HfO2 (Pca21), La on Hf's site next to N on O's site, in its lowest form at each charge | DFT-HSE06 (remark: not checked against measurements) | lowest of the three principal elastic dipole components, charge +2, Fermi level pinned to the VBM (positive = lattice dilation) 14.4 eV | intermediate principal double-force moment of the defect (elastic dipole, positive = expansive), charge +2, Fermi level at the top of the valence band 21.2 eV | maximum principal elastic dipole, charge +2, EF − E_VBM = 0 (positive for expansion) 28.7 eV
amorphous Si4O5N2, reaction Si-N + HCl → Si-Cl + H-N of one molecule with one Si-N bond, at one 1.73 Å bond picked as typical, with the attacked Si bonded to 2 O and 2 N, and the leaving N to 3 Si at angles of 123° and 125° to the bond, at the transition state | r²SCAN+rVV10 (remark: a learned potential made the glass; the attacked bond doesn't fully break; a higher saddle may lie on the way) | attacked-Si Bader charge 3.16 e | Bader charge on the leaving N atom -2.16 e | AIM charge on the chlorine atom from the reactant molecule -0.63 e | Bader charge on the transferred H atom 0.47 e